| Formula | System | Method | Remark | Standard electrode potential vs SHE [V] |
|---|---|---|---|---|
| aqueous half-reaction [VOF2(OH)(H2O)2] + e⁻ ⇌ [VOF2(OH)(H2O)]⁻ + H2O | - | ωB97M-V/SMD//B3LYP-D4 with 12 explicit outer waters | the method's mean absolute error on like measurements is 0.19 V; a species may have a lower form | 1.10 |
| aqueous half-reaction [MnO3(OH)] + H⁺ + e⁻ ⇌ [MnO2(OH)2] | - | ωB97M-V/C-PCM//B3LYP-D4 with no outer waters | the same calculation in ωB97M-V/SMD missed its lab check | 2.00 |
| aqueous half-reaction [SnF(OH)3(H2O)2] + 2 H⁺ + 2 e⁻ ⇌ [SnF(OH)(H2O)2] + 2 H2O | - | r²SCAN-D4/SMD//B3LYP-D4 with no outer waters | the same calculation in ωB97M-V/SMD missed its lab check; the method's mean absolute error on like measurements is 0.26 V | 0.20 |
| aqueous half-reaction [VO(OH)(H2O)4]⁺ + e⁻ ⇌ [V(OH)3(H2O)3] | - | PBE0-D3(BJ)/SMD//B3LYP-D4 with 12 explicit outer waters | the method's mean absolute error on like measurements is 0.19 V | 0.24 |
| aqueous half-reaction [Fe(NH3)5(H2O)]³⁺ + e⁻ ⇌ [Fe(NH3)5(H2O)]²⁺ | - | ωB97M-V/SMD//B3LYP-D4 with 12 explicit outer waters | the method's mean absolute error on like measurements is 0.19 V | 0.84 |
| the aqueous half-reaction [SnCl2(H2O)4]²⁺ + 2 e⁻ ⇌ [SnCl2(H2O)2] + 2 H2O | - | ωB97M-V/SMD//B3LYP-D4 with 12 explicit outer waters | the method's mean absolute error on like measurements is 0.19 V | 0.09 |
| half-reaction [VOF(H2O)4]⁺(aq) + H⁺(aq) + e⁻ → [VF(OH)(H2O)4]⁺(aq) | - | ωB97M-V/C-PCM//B3LYP-D4 with no outer waters | the same calculation in ωB97M-V/SMD missed its lab check | 0.65 |
| aqueous half-reaction [MoOF2(OH)2]⁻ + H2O + H⁺ + e⁻ ⇌ [MoF2(OH)3(H2O)]⁻ | - | PBE0-D3(BJ)/SMD//B3LYP-D4 with 12 explicit outer waters | the method's mean absolute error on like measurements is 0.19 V | -0.32 |
| aqueous half-reaction [Ir(NH3)2(H2O)4]⁴⁺ + e⁻ ⇌ [Ir(NH3)2(H2O)4]³⁺ | - | ωB97M-V/SMD//B3LYP-D4 with no outer waters and a literature proton hydration energy | this method missed its lab check; the method's mean absolute error on like measurements is 0.49 V | 3.29 |
| aqueous half-reaction [MnF4(H2O)2]⁻ + e⁻ ⇌ [MnF4]²⁻ + 2 H2O | - | PBE0-D3(BJ)/SMD//B3LYP-D4 with no outer waters and a literature proton hydration energy | the same calculation in ωB97M-V/SMD missed its lab check; the method's mean absolute error on like measurements is 0.38 V | -0.05 |
| aqueous half-reaction [SnF(OH)5]²⁻ + 2 H⁺ + 2 e⁻ ⇌ [SnF(OH)3]²⁻ + 2 H2O | - | ωB97M-V/C-PCM//B3LYP-D4 with no outer waters | the same calculation in ωB97M-V/SMD missed its lab check | -0.13 |
| aqueous [SbCl2(OH)4]⁻/[SbCl2(OH)2]⁻ redox couple (reduction consumes 2 H⁺ and 2 e⁻ and releases 2 H2O) | - | ωB97M-V/SMD//B3LYP-D4 with 12 explicit outer waters | the method's mean absolute error on like measurements is 0.19 V | 0.65 |
| half-reaction [Pt(OH)3(H2O)3]⁺(aq) + 2 e⁻ → [Pt(OH)3(H2O)]⁻(aq) + 2 H2O | - | r²SCAN-D4/SMD//B3LYP-D4 with no outer waters and a literature proton hydration energy | the same calculation in ωB97M-V/SMD missed its lab check; the method's mean absolute error on like measurements is 0.26 V | 0.44 |
| aqueous half-reaction [Cu(C4H4NO2)(H2O)4]⁺ + e⁻ ⇌ [Cu(C4H4NO2)(H2O)] + 3 H2O | ligand, in any protonation state: succinimidate | r²SCAN-D4/SMD//B3LYP-D4 with 12 explicit outer waters | the method's mean absolute error on like measurements is 0.30 V | 0.19 |
| aqueous half-reaction [MoOF3(HF)(H2O)] + H⁺ + e⁻ ⇌ [MoF4(H2O)2] | - | ωB97M-V/SMD//B3LYP-D4 with no outer waters | this method missed its lab check; the method's mean absolute error on like measurements is 0.49 V; a structure keeps a stray imaginary mode | 0.38 |
| aqueous half-reaction [Cu(C4H5NO4)(H2O)3] + e⁻ ⇌ [Cu(C4H5NO4)(H2O)]⁻ + 2 H2O | ligand, in any protonation state: iminodiacetate | ωB97M-V/C-PCM//B3LYP-D4 with no outer waters and a literature proton hydration energy | the same calculation in ωB97M-V/SMD missed its lab check | -0.22 |
| aqueous half-reaction [RuF(H2O)5]²⁺ + e⁻ ⇌ [RuF(H2O)5]⁺ | - | r²SCAN-D4/SMD//B3LYP-D4 with no outer waters and a literature proton hydration energy | the same calculation in ωB97M-V/SMD missed its lab check; the method's mean absolute error on like measurements is 0.26 V | -0.15 |
| aqueous half-reaction [Mn(OH)(H2O)5]²⁺ + H⁺ + e⁻ ⇌ [Mn(H2O)6]²⁺ | - | ωB97M-V/SMD//B3LYP-D4 with 12 explicit outer waters | the method's mean absolute error on like measurements is 0.19 V; a structure keeps a stray imaginary mode | 1.49 |
| aqueous half-reaction [MoO2F(OH)(H2O)2] + e⁻ ⇌ [MoOF(OH)3]⁻ + H2O | - | r²SCAN-D4/SMD//B3LYP-D4 with 12 explicit outer waters | the method's mean absolute error on like measurements is 0.30 V | -0.47 |
| aqueous half-reaction [MoCl3(OH)(H2O)2] + e⁻ ⇌ [MoCl3(OH)(H2O)2]⁻ | - | PBE0-D3(BJ)/SMD//B3LYP-D4 with no outer waters and a literature proton hydration energy | the same calculation in ωB97M-V/SMD missed its lab check; the method's mean absolute error on like measurements is 0.38 V | -0.02 |
| aqueous half-reaction [Cu(N2H4)(H2O)5]²⁺ + e⁻ ⇌ [Cu(N2H4)(H2O)2]⁺ + 3 H2O | ligand, in any protonation state: hydrazine | PBE0-D3(BJ)/SMD//B3LYP-D4 with no outer waters and a literature proton hydration energy | the same calculation in ωB97M-V/SMD missed its lab check; the method's mean absolute error on like measurements is 0.38 V | 0.48 |
| aqueous half-reaction [SnF2(OH)2(H2O)2] + 2 e⁻ ⇌ [SnF2(OH)2]²⁻ + 2 H2O | - | PBE0-D3(BJ)/SMD//B3LYP-D4 with no outer waters and a literature proton hydration energy | the same calculation in ωB97M-V/SMD missed its lab check; the method's mean absolute error on like measurements is 0.38 V | -0.44 |
| the aqueous half-reaction [Fe(NH3)2(H2O)4]³⁺ + e⁻ ⇌ [Fe(NH3)2(H2O)4]²⁺ | - | PBE0-D3(BJ)/SMD//B3LYP-D4 with 12 explicit outer waters | the method's mean absolute error on like measurements is 0.19 V | 0.78 |
| aqueous half-reaction [RuO(H2O)5]²⁺ + H⁺ + e⁻ ⇌ [Ru(OH)(H2O)5]²⁺ | - | ωB97M-V/SMD//B3LYP-D4 with 12 explicit outer waters | the method's mean absolute error on like measurements is 0.19 V | 1.32 |
| aqueous half-reaction [Ru(C5H7O2)(H2O)4]²⁺ + e⁻ ⇌ [Ru(C5H7O2)(H2O)4]⁺ | ligand, in any protonation state: acetylacetonate | PBE0-D3(BJ)/SMD//B3LYP-D4 with 12 explicit outer waters | the method's mean absolute error on like measurements is 0.19 V | 0.00 |
| aqueous half-reaction [Ti(OH)4(H2O)2] + H⁺ + e⁻ ⇌ [Ti(OH)3(H2O)3] | - | PBE0-D3(BJ)/SMD//B3LYP-D4 with no outer waters | the same calculation in ωB97M-V/SMD missed its lab check; the method's mean absolute error on like measurements is 0.38 V | -0.50 |
| the aqueous half-reaction [MoF2(OH)3(H2O)]⁻ + H⁺ + e⁻ ⇌ [MoF2(OH)2(H2O)2]⁻ | - | ωB97M-V/C-PCM//B3LYP-D4 with no outer waters | the same calculation in ωB97M-V/SMD missed its lab check | -0.62 |
| aqueous half-reaction [RuOF4(HF)] + 2 e⁻ ⇌ [RuF5(OH)]²⁻ | - | ωB97M-V/C-PCM//B3LYP-D4 with no outer waters and a literature proton hydration energy | the same calculation in ωB97M-V/SMD missed its lab check | 2.41 |
| the aqueous half-reaction [SnCl(H2O)5]³⁺ + 2 e⁻ ⇌ [SnCl(H2O)3]⁺ + 2 H2O | - | PBE0-D3(BJ)/SMD//B3LYP-D4 with 12 explicit outer waters | the method's mean absolute error on like measurements is 0.19 V | 0.41 |
| aqueous half-reaction [CeO(H2O)6]²⁺ + H2O + H⁺ + e⁻ ⇌ [Ce(OH)(H2O)7]²⁺ | - | PBE0-D3(BJ)/SMD//B3LYP-D4 with no outer waters | the same calculation in ωB97M-V/SMD missed its lab check; the method's mean absolute error on like measurements is 0.38 V | 1.40 |
| the aqueous half-reaction [RuO4(OH)]⁻ + H⁺ + e⁻ ⇌ [RuO4]⁻ + H2O | - | PBE0-D3(BJ)/SMD//B3LYP-D4 with 12 explicit outer waters | the method's mean absolute error on like measurements is 0.19 V; a relaxation didn't converge | 2.33 |
| half-reaction [Ni(OH)2(H2O)4]⁺(aq) + e⁻ → [Ni(OH)2(H2O)4](aq) | - | ωB97M-V/SMD//B3LYP-D4 with no outer waters and a literature proton hydration energy | this method missed its lab check; the method's mean absolute error on like measurements is 0.49 V | 1.62 |